Computed values

transition-state theory on rev-vdW-DF2//r²SCAN+rVV10 (no better than guessing on published processes) predicts that the initial uptake of bis(ethylcyclopentadienyl)ruthenium after the inhibitor chlorotrimethylsilane (100 Pa; a layer with a one-molecule gap in each cell wherever it stays) on bare Ru(0001) versus methylated amorphous SiO2 (a model of SiOCH), with 2.8 Si-CH3 and 1.4 OH per nm² (precursor at 10 Pa) (remark: this method missed its lab check on sticking probabilities; first steps on ideal surfaces, not a film's selectivity; one patch of a glass that a learned potential made; the slab may have a lower form; this approach missed its lab check on selectivity; uptake on Ru(0001) may be too high; uptake on SiOCH may be too high) has a log10 of the uptake rate ratio of Ru(0001) to SiOCH at 250 °C of 17.8 and a log10 of the uptake rate ratio of Ru(0001) to SiOCH at 350 °C of 15.0.